Calculated properties

r2SCAN gives one impact of a neutral 25 eV Ar atom on H-terminated Si(100)-(2×1) (one H per dimer atom) (incident along the normal, on a line that passes 0.35 Å from H 1.4 Å above the top and 0.28 Å from Si at the top, slab at 0 K) (remark: not checked against measurements; a longer run might end differently; one trajectory, not a mean) a lasting energy change (of the relaxed slab and whatever left it, at rest, over the untouched slab and the free projectile) of 2.67 eV. r2SCAN+rVV10 predicts that planar-constrained hexagonal h-AlN with 16.7% of the cations replaced by Y (epitaxially strained to the (0001) plane of the wurtzite phase at +3% biaxial strain, single Al₄₀Y₈N₄₈ SQS) (remark: not checked against measurements) has an energy relative to the wurtzite film of 222.4 meV per formula unit.